Calculated properties

Within r²SCAN, BaRu3Sn6 (Cmcm) is found to have a density of states at the Fermi energy of 0.41 per eV per atom. Sr2Pd4AuSb3 (P-4m2) was studied in r²SCAN, where its wavelength of the dip in R(λ) equals 720 nm and its reflectivity at the dip equals 50 %. HfZr2Pd5 (Pbam) was studied in r²SCAN, where its Zr quadrupolar coupling magnitude equals 14.5 MHz and its highest Zr NQR frequency equals 4.34 MHz. Within r²SCAN, Mn24Al5 (I-43m) is found to have a volume of 13.5 Å3/atom.